Task: estimate the r2SCAN result for ScCo6Ge4Si2 (P6/mmm, No. 191).
Answer: wavelength (dip in reflectance) 630 nm and reflectance (dip in reflectance) 35 %

Q: What does r2SCAN give for KScHBP2O9 (P-1, No. 2)?
A: The distance to the next valence band is 0.05 eV.

Task: estimate the r2SCAN+rVV10 result for C8H20Br2CoO6 (P-1).
Answer: gap slope with pressure -23.1 meV/GPa, theoretical gap slope with log volume 0.30 eV, theoretical least direct gap slope with log volume 0.29 eV, log moment slope with log volume -0.01 and hydrostatic bulk modulus 13.1 GPa

Task: estimate the r2SCAN+rVV10 result for CdSeCl (P2/m, No. 10).
Answer: mean Bader charge (Cd) 0.98 e, mean Bader charge (Se) -0.34 e and mean Bader charge (Cl) -0.65 e

Task: estimate the r2SCAN result for ScMgAl2 (P4/mmm, No. 123).
Answer: states at the Fermi level per eV per atom of its element (Sc 3d) 0.58 and states at the Fermi level per eV per atom of its element (Al 3p) 0.21

Task: estimate the GW (G0W0@r2SCAN) result for Cd2TeSe (P3m1, No. 156).
Answer: theoretical band gap 1.3 eV

Q: What does r2SCAN give for the 151Eu Mössbauer spectrum of EuPdTl2 (Cmcm)?
A: The isomer shift against EuF3 (Eu) is -9.4 mm/s, the quadrupole coupling (Eu) is 11.00 mm/s, the field gradient Vzz (Eu) is 8.76 ×10²¹ V/m² and the field gradient's asymmetry (Eu) is 0.57.

Task: estimate the r2SCAN result for MoTe2O7 (P21/c).
Answer: field gradient Vzz (Mo) 12.1 ×10²¹ V/m², field gradient's asymmetry (Mo) 0.47, quadrupole coupling size (Mo) 6.41 MHz and highest NQR line (Mo) 1.85 MHz

Q: What does r2SCAN give for Sr3Pd2Ag9 (Immm, No. 71)?
A: The volume is 22 Å³ per atom.

Q: What does r2SCAN give for Hf2Ni5Cu2 (C2/m, No. 12)?
A: The volume is 13 Å³ per atom.

Task: estimate the r2SCAN+rVV10 result for SrAlSb (Pnma, No. 62).
Answer: states at Fermi level with spin-orbit coupling 0.08 per eV per atom

Task: estimate the r2SCAN+rVV10 result for BiSb2 (P-3m1, No. 164).
Answer: interband ε2 (3 eV) 10 and interband ε2 (5 eV) 4.0